Crystal  Space group  Case  Functional  Remark  Result
stannite Ag2CdGeSe4  -  -  r2SCAN meta-GGA  -  highest zone-centre vibration of the computed cell 266.8 cm⁻¹
ZrTiPd2Si2  P-4m2  -  HSE06 hybrid DFT  -  highest zone-centre vibration of the computed cell 341.9 cm⁻¹
Cs2Rb2Au2HCl  P2/m  -  r2SCAN meta-GGA  -  highest zone-centre vibration of the computed cell 512.6 cm⁻¹; energy of mixing from Cs4Au2HCl and Rb4Au2HCl in the P2/m structure 4.124 meV/atom
ScAgSnS3  Cmc21  -  HSE06 hybrid DFT  -  highest zone-centre vibration of the computed cell 351.8 cm⁻¹
CoAl2  Fm-3m  -  r2SCAN meta-GGA  -  highest zone-centre vibration of the computed cell 340.1 cm⁻¹; Poisson's ratio (Hill average) 0.315; longitudinal speed of sound in a polycrystal 6.832 km/s; transverse speed of sound in a polycrystal 3.548 km/s; elastic Debye temperature 482.7 K
SrCaHgGe  I-4m2  -  WC  -  highest zone-centre vibration of the computed cell 174.1 cm⁻¹
Rb2VF4  I4/mmm  +1% equibiaxial strain in (001)  HSE06 hybrid DFT  -  highest zone-centre vibration of the computed cell 470.2 cm⁻¹; largest spin moment on one atom 2.440 μB; energy relative to the unstrained cell 1.140 meV/atom; mean in-plane stress, positive in tension 1.024 GPa
AlSbO4  Cmmm  -  HSE12  -  highest zone-centre vibration of the computed cell 842.3 cm⁻¹
MnHgCl2  C2/m  +2.4% equibiaxial strain in (010)  SevenNet-0 (machine-learned potential)  doubtful: it relaxed to a cell whose proportions differ from the given one's by over 8%  highest zone-centre vibration of the computed cell 234.5 cm⁻¹; energy relative to the unstrained cell 1.915 meV/atom; mean in-plane stress, positive in tension 0.369 GPa
LaY3Te4F4  P2/m  -  HSE06 hybrid DFT  -  highest zone-centre vibration of the computed cell 394.6 cm⁻¹
Cd2Si2PSb3  C2  -  HSE06 hybrid DFT  -  highest zone-centre vibration of the computed cell 442.3 cm⁻¹
La3ScO6  R-3  -  HSE06 hybrid DFT  -  highest zone-centre vibration of the computed cell 572.0 cm⁻¹
NaCd2GaSe4  Pmn21  -  HSE06 hybrid DFT  -  highest zone-centre vibration of the computed cell 256.2 cm⁻¹
Mg4HgSeTe4  Imm2  -  HSE06 hybrid DFT  -  highest zone-centre vibration of the computed cell 282.4 cm⁻¹
Sn3SiS4Te4  P1  -  rVV10  -  highest zone-centre vibration of the computed cell 479.6 cm⁻¹; energy of mixing from SiSTe and SnSTe in the P21/c structure 0.028 meV/atom
HgCd2TeSe2  Cm  -  r2SCAN meta-GGA  -  highest zone-centre vibration of the computed cell 184.8 cm⁻¹